First-principles data

Q: What does PBE+D3(BJ) give for ZnMg$_6$O$_7$ (R$\bar{3}$m)?
A: The calculated E$_{gap}$ is 3.22 eV.

Q: What does HSE06 give for tetragonal lead titanium oxide (P4mm) (ε = +3% along [100], all other strain components zero)?
A: The calculated E$_{gap}$ is 3.29 eV.

Q: What does PBEsol give for Rh3NdC (Pm-3m) (biaxial ε∥ = -0.75%, (001) plane) (remark: 4f levels left out)?
A: The calculated E$_{gap}$ is 0.00 eV.

Task: estimate the PBEsol result for A-type yttrium(III) oxide (ε$_{biax}$ = +3% in the (11$\bar{2}$0) plane).
Answer: calculated E$_{gap}$ 4.06 eV
Experiment gives unstrained Y2O3 (Ia-3) a band gap of 5.6 eV (approximate).